Calculations on W substituting for Si at the (211) twin boundary in C11b MoSi<sub>2</sub> (site of lowest segregation energy, one solute atom per 0.85 nm²) with r2SCAN meta-GGA yield a r<sub>min</sub>(W–Si) measured from the solute of 2.62 angstrom, a r<sub>min</sub>(W–Mo) measured from the solute of 2.65 angstrom, a Bader charge of the W solute of 0.39 e, a Hirshfeld spin moment of the W solute of 0.00 μB and a Voronoi volume of the W solute of 15.3 Å3.